Simulation summary

We ran DFT (r2SCAN) on hexagonal Li3ZrB4H (P-6m2) and found that its E_f is -0.5 eV per atom.
We ran r2SCAN+rVV10 on Ba5Nb4O15 (P-3m1) and found that its E_f is -3.3 eV per atom.
We ran DFT (r2SCAN) on hexagonal intermetallic Pt3In2Al (P6/mmm) and found that its E_f is -0.6 eV per atom.
We ran DFT (r2SCAN) on tetragonal intermetallic Ba6PbBi2 (I4/mmm) and found that its E_f is -0.8 eV per atom.
When rhombohedral Li2Sr3Hf8N12 (lithium strontium hafnium nitride) (R-3m) is calculated with DFT (r2SCAN), the E_f is -1.7 eV per atom.
We ran HSE06+D3 on 4H-tin diselenide (P6_3mc) and found that its E_f is -0.4 eV per atom. Measurements on SnSe2 (P-3m1) find a formation enthalpy of -124.7 kJ/mol, or -0.4308 eV/atom (298 K).
When tetragonal Pb2HgBr2F2 (I4/mmm) is calculated with HSE06+D3, the E_f is -1.4 eV per atom.
We ran r2SCAN+rVV10 on monoclinic nickel chromate (NiCrO4) (P2/c) and found that its E_f is -1.6 eV per atom.